{"formula": "Pd8Au2Al", "sg": "C2/m", "xc": "DFT (r2SCAN)", "enthalpy of formation [eV per atom]": -0.3}
{"formula": "Sc2RhAl", "sg": "F-43m", "xc": "DFT (r2SCAN)", "enthalpy of formation [eV per atom]": -0.7}